First-principles data

According to r2SCAN meta-GGA, CoRhO3 (space group Cmcm) has a net spin moment of 0.00 μB/atom.

At the r2SCAN meta-GGA level, NbRuO4 (space group Cmmm) (+1% biaxial strain in the (010) plane) (remark: doubtful: the average over energy may be far from the value at the Fermi level itself, and can even change the other way) shows a D(E) averaged from about 0.2 eV below to about 0.2 eV above E_F of 0.586 states/eV per atom.

According to MACE-MPA-0 (machine-learned potential), Mn2FePtNi12 (space group Pmmm) has a bulk modulus of 194 GPa.

According to r2SCAN meta-GGA, SrCl2 (space group P4_2/mnm, no. 136) has a low-frequency dielectric constant of 6.5. Measurements on SrCl2 (Fm-3m) find a static permittivity of 9.19 (298 K).

According to PW91, MnFe2Ni3 (space group P2/m, no. 10) has a computed energy band gap of 0.00 eV.

According to SevenNet-0 (machine-learned potential), SrNiMnAs2 (space group I-4m2, no. 119) (remark: without LO-TO splitting) has a highest Γ-point phonon frequency of 218 cm⁻¹.

At the PBE+D3(BJ) level, ordered ReS1.5Te0.5 (space group P3m1, no. 156) (constrained to the W2S3Te lattice) shows a D(E) averaged from about 0.2 eV below to about 0.2 eV above E_F of 0.707 states/eV per atom, a DOS spin polarization near E_F of 16.72 % and a largest single-site spin moment (m_max) of 0.444 μ_B.

According to DFT-LDA, Sn2CGe (space group R3m, no. 160) (-1.5% biaxial strain in (10-10), no Poisson relaxation) has a D(E) averaged from about 0.2 eV below to about 0.2 eV above E_F of 0.161 states/eV per atom, a mean magnitude of the group velocity on the Fermi surface of 4.269 10⁵ m/s, a strain energy per atom of 5.723 meV/atom and a mean in-plane stress σ_∥ (positive = tensile) of -2.950 GPa.